Calculated properties

crystal & symmetry & system & experiment & functional & result \\
\hline
orthorhombic Ra$_2$BeSb$_2$ & Ibam & - & - & r2SCAN+rVV10 & formation energy -0.84 eV per atom \\
monoclinic C$_{12}$H$_{10}$N$_2$NiO$_4$ & C2/c & - & - & r2SCAN+rVV10 & electron mass (at 27° from [10−1]) 2.1 m_e; electron mass (along b) 2.2 m_e; electron mass (along [101]) 2.3 m_e \\
CsTlI4 & No. 14 & - & - & r2SCAN+rVV10 & energy above hull 24 meV/atom; cohesive energy 2.34 eV/atom; density 5.09 g/cm³; formation energy with spin-orbit coupling -0.848 eV/atom \\
monoclinic LuBiO$_4$ & P2$_1$/c & - & - & r²SCAN & field gradient Vzz (Lu) -13.5 ×10²¹ V/m²; field gradient's asymmetry (Lu) 0.82; quadrupole coupling size (Lu) 1141 MHz; highest NQR line (Lu) 227 MHz; field gradient Vzz (Bi) 13.3 ×10²¹ V/m²; field gradient's asymmetry (Bi) 0.38 \\
Ba3NdRu2O9 & No. 176 & 99Ru nuclear gamma resonance (NGR) spectrum & - & r²SCAN & isomer shift against Ru metal (Ru) -0.06 mm/s; quadrupole coupling (Ru) -0.76 mm/s; field gradient Vzz (Ru) -9.85 ×10²¹ V/m²; field gradient's asymmetry (Ru) 0.07 \\
Cs2Sn3Sb2S10 & P21/c & - & Cs2Sn3Sb2S10 (monoclinic): band gap = 2.34 eV & HSE06 & theoretical least direct gap 2.71 eV; theoretical band gap with spin-orbit coupling 2.62 eV; theoretical least direct gap with spin-orbit coupling 2.70 eV \\
orthorhombic LuBiO$_3$ & Pnma & - & - & r²SCAN & electron density of states mass 0.84 m_e; effective density of conduction states at 300 K 1.9e+19 per cm³; distance to the next conduction band 0.84 eV; hole mass 1.8 m_e; hole density of states mass 1.8 m_e; effective density of valence states at 300 K 5.8e+19 per cm³ \\
monoclinic Pr$_2$Cu$_2$Cd & C2/m & - & - & r²SCAN & plasma frequency 3.61 eV; rms Fermi velocity 3.86 ×10⁵ m/s; resistivity times mean free path 15.9 ×10⁻¹⁶ Ω m²; lowest plasma frequency 3.20 eV; highest plasma frequency 4.05 eV; resistivity times mean free path along best axis 13.3 ×10⁻¹⁶ Ω m² \\
orthorhombic CmTeI & Pmmn & - & - & r2SCAN+rVV10 & hole density of states mass 1.7 m_e; effective density of valence states at 300 K 5.5e+19 per cm³; distance to the next valence band of its spin 0.00 eV \\
Sr2Ti7O16 & R-3 & - & - & r²SCAN & bulk over shear modulus 2.26; longitudinal sound speed 8.34 km/s; transverse sound speed 4.40 km/s; mean sound speed 4.92 km/s; Debye temperature 665 K; minimum lattice thermal conductivity 2.0 W/(m K) \\
monoclinic TlPb$_2$LaBr$_8$ & P2/m & - & - & r2SCAN+rVV10 & distance to the next valence band 0.42 eV \\
cubic NaAg$_3$TiS$_4$ & P$\bar{4}$3m & - & - & r2SCAN shifted to the HSE06 gap & refractive index at long wavelengths 2.30; electronic permittivity 5.28; refractive index at 589 nm 2.47; onset of direct absorption at 1 per μm 2.92 eV; theoretical onset above band gap 0.44 eV; onset of direct absorption at 10 per μm 3.25 eV \\